At the r2SCAN+rVV10 level, orthorhombic antipolar Hf<sub>0.5</sub>Zr<sub>0.5</sub>O<sub>2</sub> (space group No. 61, Pbca) containing strontium on 3.12% of its cation sites and charge-balancing oxygen vacancies on 1.56% of its O sites (epitaxially strained to the (001) plane of the polar phase at -3% biaxial strain, in its own lowest-energy orientation, single Zr<sub>16</sub>Hf<sub>15</sub>SrO<sub>63</sub> SQS) shows a volume per cation site of 33.11 Å³ and a mean in-plane stress (positive if tensile) of -3.9 GPa.
At the r2SCAN-D4/SMD//B3LYP-D4 level, the aqueous-phase attack of the H<sub>2</sub>PO<sub>4</sub>⁻ ion that cleaves the Si–N bond of Si(NHSiH<sub>3</sub>)(NH<sub>2</sub>)<sub>2</sub>-NHSiH<sub>3</sub> (a cluster representing silicon nitride) (with 3 extra explicit water molecules and 1 M etchant, via an associative route) (remark: this method missed its lab check; the change with temperature is unreliable; ωB97M-V's Si-N barriers are far below those from measured etch rates) shows a log10 of the Eyring rate per bond in s⁻¹ (80 °C, 1 mol/L of etchant) of 6.9 and a log10 of the Eyring rate per bond in s⁻¹ (160 °C, 1 mol/L of etchant) of 6.1.
At the r2SCAN level, an O atom (bonded to 2 Ga and 1 Zn; 3.39 Å from the defect) at interstitial H (charge -1; as a hydroxyl; nearest metals Ga at 2.4 Å, Zn at 2.4 Å, Zn at 2.5 Å, Ga at 3.0 Å and Ga at 3.4 Å) in amorphous Ga-Zn oxide (Ga:Zn = 2:1) (remark: not checked against measurements; a learned potential made the glass; metals trap two of the electrons; includes a lasting rearrangement of the glass; without the cell's charged background, about 0.2 eV higher per unit of positive charge; with the core hole its sign may differ) shows an initial-state O 1s binding-energy shift (relative to its element's mean in the defect-free film) of 0.25 eV and an initial-state O 1s binding-energy shift (relative to the same atom without the defect) of 0.23 eV.
At the PW6B95-D3(BJ)//ωB97X-D3(BJ) level, the gas-phase conversion of Rh(OH)<sub>2</sub>Cl to Rh(OH)<sub>3</sub> via protonolysis by H<sub>2</sub>O with release of HCl (remark: the same calculation in ωB97M-V missed its lab check on transition metals' reaction enthalpies) shows a reaction enthalpy at 298 K of 65.3 kJ/mol.
According to r2SCAN-D4//ωB97X-D3(BJ), the reactant complex of the gas-phase oxidative addition MoHCp(CO)2 + HI → MoH2CpI(CO)2 (singlet state) (remark: not checked against measurements) has an enthalpy at 298 K relative to the separated reactants of -81.8 kJ/mol.
At the r2SCAN + T-matrix and Boltzmann transport level, gallium-site chromium in corundum-type Ga<sub>2</sub>O<sub>3</sub> (uncharged, 3 unpaired electrons per defect, mean over crystal directions) (remark: this method missed its lab check; leaves out scattering by the defect's spin or reorientation) shows a lattice thermal conductivity at 300 K (1e17 defects/cm³) of 16.3 W/(m K), a lattice thermal conductivity at 300 K (1e18 defects/cm³) of 16.3 W/(m K), a lattice thermal conductivity at 300 K (1e19 defects/cm³) of 16.3 W/(m K), a lattice thermal conductivity at 300 K (1e20 defects/cm³) of 16.0 W/(m K) and a lattice thermal conductivity at 300 K (1e21 defects/cm³) of 14.1 W/(m K).
According to transition-state theory with Eckart tunneling on r2SCAN-D4//ωB97X-D3(BJ), the gas-phase abstraction Rh(MeCp)(chd) + CH3 → Rh(cyclo[CH2CHCHCHCHCH])(MeCp) + CH4 (chd: 1,3-cyclohexadiene) (remark: not checked against measurements) has a log10 of the rate constant in cm³ molecule⁻¹ s⁻¹ (100 °C, high-pressure limit) of -14.6, a log10 of the rate constant in cm³ molecule⁻¹ s⁻¹ (200 °C, high-pressure limit) of -14.4, a log10 of the rate constant in cm³ molecule⁻¹ s⁻¹ (300 °C, high-pressure limit) of -14.1 and a log10 of the rate constant in cm³ molecule⁻¹ s⁻¹ (400 °C, high-pressure limit) of -14.0.
According to HSE06, the iron interstitial in α-quartz GeO<sub>2</sub> (remark: a lower state may be missing; less sure for a partly filled d or f shell; the host's gap may be too narrow; this method missed its lab check) has a transition level above valence band (+3/+2) of 0.92 eV, a transition level below conduction band (+3/+2) of 4.66 eV, a transition level above valence band (+2/0) of 4.36 eV and a transition level below conduction band (+2/0) of 1.22 eV.
At the r2SCAN+rVV10 level, the band of the Zn-C stretch of CH2 bonded to C and Zn (one mode per cell) at the reacting site after the step ZnEt2 → ZnEt* + Et* on uncovered (0001) face of ruthenium (lateral cell size 1.0 nm²) (remark: the product may have lower forms) shows a mean length of the stretching bonds of 1.961 Å and a Cartesian force constant between the bond's two atoms (along the bond) of 9.2 eV/Å².
According to DD-PBE0 on HSE06 geometries, P on Ge's site next to P on Si's site in zinc-blende SiGe in F-43m (an ordered alloy, charge +1, spin 1/2, about C3v symmetry, nucleus: Si with 4 Ge at 2.40 Å, 7.95 Å from the atom with the most spin, mean of 3 alike) (remark: the isotropic part lacks core polarization) has an isotropic ²⁹Si hyperfine coupling a of -20.2 MHz and an axial ²⁹Si hyperfine coupling b (A∥ = a + 2b) of -1.40 MHz.
At the LAK on r2SCAN geometries level, a Ga atom (bonded to 5 O; 2.87 Å from the defect) at interstitial H (charge -1; as H on metal; nearest metals Zn at 1.8 Å, In at 1.9 Å, Ga at 2.9 Å, Zn at 2.9 Å and In at 3.1 Å) in amorphous 1:4:1 indium-gallium-zinc oxide (remark: such values missed their lab check; a learned potential made the glass; usually not the lowest form at this charge) shows a quadrupole coupling C_Q of ⁷¹Ga of 22.0 MHz.
According to PBEsol, the band of the wag of CH2 bonded to C and Si (mixed with the rock of CH3 bonded to C; one mode per cell) at the reacting site before the step O-H* + O-Si(nPr)Cl2* → (O)2Si(nPr)Cl* + HCl (earlier: Si(nPr)Cl3 binds at O-H and loses Cl as HCl) on amorphous SiO2 with 4.1 OH per nm² (1.5 nm² cell) (remark: not checked against measurements; one small patch, and a learned potential made the glass; rough, from few k-points) has an infrared intensity (per cell, summed over both in-plane directions) of 16 km/mol.
According to r2SCAN+rVV10, one Kr atom in glassy Y<sub>2</sub>Si<sub>2</sub>O<sub>7</sub> (at one cell's bottleneck, in a ring of 2 Y, 3 Si and 5 O atoms, centred 1.69 Å from the nearest atom of the undisturbed glass, closest contact Kr to O 2.53 Å, at the transition state) (remark: a learned potential made the glass; bonds of the glass change) has a Bader charge of Kr of 0.00 e, a largest displacement of an atom of the glass of 1.00 Å and a strain energy of the glass of 2.24 eV.
At the ωB97M-V//r2SCAN+rVV10 level, the ligand transfer F* + TiBr4 → Br* + TiFBr3, which hands Br to a top Zr atom (originally bonded to 6 F) on β-ZrF4(100) (1.54 nm² cell) (remark: not checked against measurements) shows an adsorption energy before reaction (negative if bound) of -0.89 eV, a reaction energy (from the separated reactants to the separated products) of 0.05 eV, a reaction energy (from the separated reactants to the adsorbed products, before desorption) of -0.83 eV and a desorption energy of the gaseous product of 0.88 eV.
At the PBE0-D3(BJ)/SMD//B3LYP-D4 level, the aqueous reaction of HF with Si(OH)<sub>3</sub>–NH<sub>2</sub> (a molecular model of silicon nitride) to cleave the Si–N linkage (no further explicit solvent waters, etchant at 1 M, associative pathway) (remark: this method missed its lab check) shows a Gibbs energy of the reactant complex relative to the separated reactants (25 °C) of -7.1 kJ/mol, a Gibbs energy of the first transition state relative to the separated reactants (Si-F forms, 25 °C) of 17.0 kJ/mol, a Gibbs energy of the intermediate relative to the separated reactants (adduct, 25 °C) of -72.5 kJ/mol, a Gibbs energy of the second transition state relative to the separated reactants (Si-N breaks, 25 °C) of -50.7 kJ/mol and a Gibbs energy of the product complex relative to the separated reactants (25 °C) of -71.8 kJ/mol.
According to harmonic transition-state theory on rev-vdW-DF2, the reaction HCOOH* → COOH* + H* on Mo(110) precovered with 1.8 CH2CHCHCH2 per nm² (1.12 nm² cell) (remark: this method missed its lab check on clean surfaces' barriers; the layer has a lower arrangement that the search missed; the barrier may be too high, as the path starts above the reactants' lowest state; any barrier to entering the layer is left out) has a log10 of the reaction probability per collision from the gas (300 °C, if the layer doesn't block it) of 0.0.
At the PBE0-D3(BJ)/SMD//B3LYP-D4 level, the SiH(SiH<sub>3</sub>)F-SiH<sub>3</sub> + HO<sub>2</sub>⁻ reaction in water (Si–Si bond oxidation, silicon cluster model) (microsolvated by 3 additional H2O, c(etchant) = 1 mol/L, oxidation in multiple steps) (remark: this method missed its lab check; the change with temperature is unreliable; another of the molecules may react from a side branch more easily) shows a log10 of the Eyring rate per bond in s⁻¹ (80 °C, 1 mol/L of etchant) of 7.8.
At the RPBE//r2SCAN+rVV10 level, the reaction O-H* + V(NMe2)4 → O-V(NMe2)3* + HNMe2 (first ligand exchange) on (0001)-oriented α-Al<sub>2</sub>O<sub>3</sub> with a hydroxylated surface, 15.3 bridge-bonded OH per nm² (1.37 nm² slab cell) (remark: not checked against measurements) shows an adsorption energy before reaction (negative if bound) of 0.50 eV, a reaction energy (from the separated reactants to the separated products) of 0.79 eV, a reaction energy (from the separated reactants to the separated products, at the best site found) of 0.68 eV, a reaction energy (from the separated reactants to the adsorbed products, before desorption) of 0.97 eV and a desorption energy of the gaseous product of -0.18 eV.
According to BEEF-vdW on rescaled rev-vdW-DF2 geometries, inward diffusion of Cl at the Al/Sc-terminated Al3Sc(111) surface (1.1 Cl atoms/nm², from its most stable site on the surface to that 2.15 to 4.3 Å deep) (remark: not checked against measurements; the saddle leads to a state with a displaced host atom) has an overall barrier (without zero-point energy) of 5.42 eV.
At the r2SCAN+rVV10 level, Y/P co-substituted Pca2₁ Hf<sub>0.5</sub>Zr<sub>0.5</sub>O<sub>2</sub> (Y on 6.25% of cation sites, P on 6.25% of cation sites) (0 GPa, Hf<sub>14</sub>Zr<sub>14</sub>Y<sub>2</sub>P<sub>2</sub>O<sub>64</sub> quasirandom supercell, single configuration) shows an effective coordination number of Y of 6.3, a mean bond length of Y of 2.247 Å, an effective coordination number of Hf of 6.4, a mean bond length of Hf of 2.120 Å, an effective coordination number of Zr of 6.4 and a mean bond length of Zr of 2.135 Å.
At the PBEsol on rescaled r2SCAN geometries level, sulfur diffusing interstitially in AlSc in Pm-3m, No. 221 (remark: not checked against measurements; the whole cell distorts at a saddle, so it may depend much on the cell's size) shows a migration barrier for diffusion in three dimensions (without zero-point energy) of 0.98 eV and a migration barrier for diffusion in three dimensions (with zero-point energy from r2SCAN) of 0.96 eV.
At the HSE06-D3(BJ) on r2SCAN+rVV10 geometries level, a 6-layer stack of BN in Ab Bc Ca Bc Ca Ab stacking (site order: bottom to top, uppercase = anion) (remark: not checked against measurements) shows an electrostatic potential step (vacuum above minus below) of 345.0 mV and an out-of-plane 2D polarization (positive upward) of 3.055 pC/m.
According to HSE06, Al_Ga near the Al<sub>2</sub>O<sub>3</sub>/GaN(0001) interface (0.8 Å into the GaN from interface 1, the Ga face, (0001), of GaN against Al2O3, at a site bonded to 3 N + 1 O, Fermi level at the VBM of GaN, against fcc Al and α-Ga) (remark: one site in one model; a hybrid's energy for a metal is a doubtful reference; not checked against measurements) has a formation energy (charge 0) of -1.97 eV.
At the r2SCAN ΔSCF on r2SCAN+rVV10 geometries level, an N atom (bonded to 2 C and Hf) of intact adsorbed Hf(NEtMe)4 on bare MgO(100) (coverage 0.71 per nm²) (remark: its lab check passed, but had no case like this) shows a core-level N 1s binding energy (from the vacuum level of the adsorbate-free surface, calibrated to one measured line) of 401.75 eV.
At the r2SCAN with HSE06 band edges level, zinc-site platinum in zinc-blende ZnSe shows a highest stable charge of 1 e.
At the PBE0-D3(BJ)/SMD//B3LYP-D4 with no outer waters level, C<sub>6</sub>H<sub>4</sub>O<sub>2</sub>²⁻ coordination to aqueous [Bi(C<sub>6</sub>H<sub>4</sub>O<sub>2</sub>)(H<sub>2</sub>O)<sub>3</sub>]⁺ forming [Bi(C<sub>6</sub>H<sub>4</sub>O<sub>2</sub>)<sub>2</sub>]⁻ with loss of 3 H<sub>2</sub>O (ligand, in any protonation state: catecholate) (remark: the same calculation in ωB97M-V/SMD missed its lab check; the method's mean absolute error on like measurements is 10.0 log units) shows a log10 of the binding constant at 25 °C of 31.5.
At the ωB97X-D3(BJ) level, the gas-phase formation of Sn(C<sub>2</sub>H<sub>5</sub>)<sub>2</sub>Cl<sub>2</sub> and Zn(C<sub>2</sub>H<sub>5</sub>)Cl from Sn(C<sub>2</sub>H<sub>5</sub>)Cl<sub>3</sub> and Zn(C<sub>2</sub>H<sub>5</sub>)<sub>2</sub> via ligand exchange shows a Sn-C distance (new bond in the first product) of 2.12 Å, a Sn-C Mayer bond order (new bond in the first product) of 1.02, a Hirshfeld charge on the Sn in the first product of 0.53 e, a Zn-Cl distance (new bond in the second product) of 2.11 Å, a Zn-Cl Mayer bond order (new bond in the second product) of 1.02 and a Hirshfeld charge on the Zn in the second product of 0.50 e.
According to r2SCAN+rVV10, one Sc atom on suspended single-layer h-BN with a 21.8° tilt GB made of 5-7 rings, N-N bonded (remark: this method missed its lab check; the highest hop lies on one face, not in the crossing) has an energy relative to the free atom (at the transition state for passing through) of -0.16 eV, an energy relative to bulk Sc (at the transition state for passing through) of 4.04 eV and an energy relative to an adatom on the pristine sheet (at the transition state for passing through) of 0.49 eV.
At the HSE06-D3(BJ)//r2SCAN+rVV10 with a ωB97M-V cluster correction level, the etch step (*Ge)GeH3 + HF(g) → *GeH + GeH3F(g) (HF breaking the last Ge-Ge back bond) on Ge(111) surface with each topmost Ge atom bonded to one H atom (periodic slab with a lateral area of 1.25 nm²) (remark: r2SCAN+rVV10 missed its lab check on barriers) shows an activation barrier (from the adsorbed state) of 1.95 eV, a transition-state energy (relative to the separated reactants) of 1.80 eV and a reverse barrier (from the adsorbed products) of 1.88 eV.
At the PBEsol with a finer k-mesh on r2SCAN+rVV10 geometries level, a shorted capacitor of wurtzite Al0.86Sc0.14N (0001) between V-ended VN(111) electrodes (8 cation planes thick, ordered alloy with zigzag chains of the rarer cation, rock-salt VN strained to fit the film, abrupt single-domain model) (remark: the same calculation in r2SCAN+rVV10 missed its lab check; includes any change in the interface's bonding) shows a change in the electron barrier on polarization switching (pointing away from the electrode minus toward it) of -0.84 eV.
According to HSE06, a platinum substitutional next to a tin substitutional in diamond cubic Si (charge +1, spin 1/2, about Cs symmetry, nucleus: Si with 3 Si at 2.34 to 2.36 Å and 1 Pt at 2.35 Å, with the most spin) (remark: the isotropic part lacks core polarization) has a principal ²⁹Si hyperfine value (smallest in size) of -36.6 MHz, a principal ²⁹Si hyperfine value (middle in size) of -37.2 MHz and a principal ²⁹Si hyperfine value (largest in size) of -119 MHz.
According to r2SCAN on r2SCAN+rVV10 geometries, a surface O atom (bonded to H and 3 Zn; donating an H bond to S; 0.1 Å below the adsorbate-free surface's top heavy atom) beside reacted EtSH (split into C2H5S (on Zn) and H (on O)) on clean wurtzite ZnO(10-10) (coverage = 0.75/nm2) (remark: other products may be lower) has a Bader charge of O (ground state) of -1.32 e and a Bader charge of O (with the core hole, counting its charge) of -0.85 e.